DFT results

optB88-vdW//rev-vdW-DF2 predicts that Ru(cymene)(chd) adsorbed on Ru(0001) precovered with 5.0 O per nm² (1.59 nm² cell, chd: 1,3-cyclohexadiene, cymene: p-cymene) (remark: the same calculation in rev-vdW-DF2 missed its lab check on clean surfaces) has an adsorption energy (negative if bound) of -1.69 eV and a change in adsorption energy from the clean surface (positive if weaker) of 0.07 eV. optB88-vdW//rev-vdW-DF2 gives H$_2$O on CH$_2$CHCH$_2$-precovered Ir(211) (1.8 CH$_2$CHCH$_2$/nm²) (1.09 nm² cell) (remark: the same calculation in rev-vdW-DF2 missed its lab check on clean surfaces) an adsorption energy (negative if bound) of -0.57 eV and a change in adsorption energy from the clean surface (positive if weaker) of 0.14 eV. optB88-vdW//rev-vdW-DF2 gives CuCl adsorbed on the C$_2$H$_5$-precovered Al-terminated θ-CuAl$_2$(001) surface (6.2 C$_2$H$_5$/nm²) (1.46 nm² cell) (remark: the same calculation in rev-vdW-DF2 missed its lab check on clean surfaces; the surface itself rearranges; the layer has a lower arrangement that the search missed) an adsorption energy (negative if bound) of -2.50 eV.